Calculated properties

At the HSE06 level, La₂TaN₃O(100) [Immm] (thickness t = 5.9 Å) shows a calculated band gap of 1.36 eV.
At the BEEF-vdW level, RhCu₄Zn₅(110) [P4/mmm] (thickness t = 6.3 Å) shows a calculated band gap of 0.00 eV.
According to GGA-PBEsol, Ag₂CdSiSTe₃ [P1] has a calculated band gap of 0.25 eV.
At the TASK level, the (110) surface of MgScNi [P4/mmm] (6.7 Å film) shows a calculated band gap of 0.00 eV.
At the mBEEF level, CdHg₂Zn₂Te₅(010) [R3m] (thickness t = 4.5 Å) shows a calculated band gap of 1.94 eV.
According to HSE06, Be₂HgZn₃S₆(100) [C2] (thickness t = 16.7 Å) has a calculated band gap of 3.21 eV.
According to HISS+SOC, a (100) film of SrPd2Si2 (about 8 Å thick, with Zn for the outermost Pd) has a calculated band gap of 0.00 eV.
At the HISS+SOC level, BaPd₂Sn₂(100) [P4/nmm] (thickness t = 4.7 Å) shows a calculated band gap of 0.00 eV.
According to HISS, a slab cut parallel to the (001) plane of ZrGa₂Al₃ (approximately 12 Å thick, indexed in the ordered unit cell, with Zn on the outermost Al sites) has a calculated band gap of 0.00 eV.
According to HSE06, Hg₂NCl [P6₃/mmc] has a calculated band gap of 2.52 eV.
At the HSE06 level, TaRh4Al5 [P4/mmm] shows a calculated band gap of 0.00 eV.
At the r²SCAN level, Ga6Sn [P4/nbm] shows a calculated band gap of 0.00 eV.
At the LDA level, VCo2Ga3 [P4/mmm] shows a calculated band gap of 0.00 eV.
According to GGA-PBEsol, Y₂Rh₂Zn [Immm] has a calculated band gap of 0.00 eV.
According to HSE06, MoPd₄(101̄1) [R3̄m] (thickness t = 9.5 Å) has a calculated band gap of 0.00 eV.
At the HSE06 level, CdZn₄Se₄Te(112̄0) [R3m] (thickness t = 4.1 Å) shows a calculated band gap of 3.23 eV.